The F_O-Y_Ti complex in anatase TiO2 in I41/amd, tetragonal (+1 charge state, S = 1/2, near-C2v symmetry) was studied in hybrid DFT (HSE06) (remark: a lower, rearranged state exists), where its total net spin on fluorine atoms equals 0.00 electrons, its total net spin on oxygen atoms equals 1.05 electrons, its total net spin on titanium atoms equals -0.05 electrons and its total net spin on yttrium atoms equals 0.00 electrons.
The F_O-Zr_La complex in hexagonal La2O3 in P-3m1, trigonal (net charge +1, electron spin 1/2, host O site with 6 bonds to La averaging 2.73 Å, symmetry close to C1) was studied in PBEsol on HSE06 geometries, where its total net spin on fluorine atoms equals 0.00 electrons, its total net spin on lanthanum atoms equals 0.34 electrons, its total net spin on oxygen atoms equals 0.41 electrons and its total net spin on zirconium atoms equals 0.25 electrons.
The F_O-Si_Zr complex in monoclinic ZrO2 in P21/c, monoclinic (net charge 0, electron spin 1/2, host O site with 4 bonds to Zr averaging 2.21 Å, symmetry close to C1) was studied in DD-PBE0 on HSE06 geometries (remark: this charge is never the stable one), where its total net spin on fluorine atoms equals 0.05 electrons, its total net spin on oxygen atoms equals 0.30 electrons, its total net spin on silicon atoms equals 0.61 electrons and its total net spin on zirconium atoms equals 0.04 electrons.
The F_O-F_O complex in ZrHfO4 in Pc, monoclinic (polar o-phase, (001)-layered Hf/Zr superlattice, q = -1, spin-1/2, sites: O with 1 Hf + 2 Zr at 2.11 Å on average, and O with 1 Hf + 2 Zr at 2.11 Å on average, ~C1 local symmetry) was studied in PBEsol on HSE06 geometries (remark: this charge is never the stable one), where its total net spin on fluorine atoms equals 0.10 electrons, its total net spin on hafnium atoms equals 0.09 electrons, its total net spin on oxygen atoms equals 0.22 electrons and its total net spin on zirconium atoms equals 0.59 electrons.